DFT results

According to rVV10, a nanosheet of AuBr4Tl (C2/m, No. 12) (1 layer thick) has an E_form of -0.56 eV/atom. According to GFN1-xTB (tight binding), Ga3B15P16O2 (Cm) (close pair) has a density of electronic states g(E) within roughly 0.4 eV on either side of the Fermi level of 0.064 states/eV per atom. At the r2SCAN level, a neutral B_i center in MoPd6Zn (P4/mmm, No. 123) (32-atom simulation cell) shows a largest displacement of a host atom of 0.166 Å. At the HSE06 level, the (110) surface plane of AlPt2Ti (P4/mmm, No. 123) (thickness t = 8.0 Å) shows a calculated VBM–CBM gap of 0.00 eV. At the r2SCAN level, an O_B center in BCaPt3 (P4mm, No. 99) (site fraction 1/8) (remark: doubtful) shows a substitutional energy of 1.02 eV. At the BLYP level, Cd substituting for Zn (next to 4 Se) in Hg4Zn2Se3Te3 (P3m1) (1 in 6) shows a calculated energy of the lowest unoccupied state relative to the highest occupied state of 0.000 eV. At the r²SCAN+rVV10 level, a Fe_Ru center (site 2 of 3) in BiO6Ru3 (R3, No. 146) (site fraction 1/9) (remark: doubtful: the cells may be in different spin or electronic states, so their differences needn't come from the stated change) shows a substitutional energy of -1.71 eV. At the r2SCAN level, a neutral Y_La center in La3ScSe8Y3 (R-3m, No. 166) (30-atom simulation cell) shows a density of electronic states g(E) within roughly 0.4 eV on either side of the Fermi level of 0.513 states/eV per atom.